1. LiCrS₂ (P3̄m1, No. 164): r2SCAN+rVV10, averaged at 300 K average hole effective mass 1.48 m0
2. Lu₂CBr₂ (P3̄m1, No. 164): a calculation of effective masses (r2SCAN on HSE06+D3's structure, without spin-orbit coupling) average hole effective mass 1.59 m0, m*_DOS,e 1.44 m0, r2SCAN electron effective mass mn* (minimum over directions) 0.33 m0, electron effective mass in the heaviest direction 1.95 m0, splitting between the lowest and next conduction bands at the conduction band minimum 3.82 eV, hole DOS mass 2.92 m0
3. NbO2I (P21/m): a calculation of effective masses (r2SCAN on HSE06+D3's structure, without spin-orbit coupling) average hole effective mass 0.88 m0, m*_DOS,e 0.91 m0, smallest principal value of the conduction-band effective mass tensor 0.45 m0, electron effective mass in the heaviest direction 2.68 m0, splitting between the lowest and next conduction bands at the conduction band minimum 0.29 eV, hole DOS mass 1.65 m0
4. Ba3Pb5S8 (R3m): r2SCAN+rVV10, averaged at 300 K average hole effective mass 0.27 m0